When PhEt adsorbed on α-cristobalite SiO2(101) with 4.9 single silanols per nm² (coverage 0.61 per nm², intact) is calculated with rev-vdW-DF2//r2SCAN+rVV10 (remark: the same calculation in r2SCAN+rVV10 missed its lab check), the E_slab+ads − E_slab − E_ads,free is -0.59 eV.